Simulation summary

When the point defect Ge$_\text{Al}$ (site 2 of 2) in In$_4$Al$_2$NP$_5$ (#6) (substitution level 1/4) is calculated with r2SCAN meta-GGA, the energy of substitution is 1.85 eV.

We ran mBEEF on the point defect Hf$_\text{V}$ in V$_2$AlC MAX phase (substitution level 1/16) and found that its electronic density of states near the Fermi level (within about 0.4 eV) is 0.534 states/eV per atom.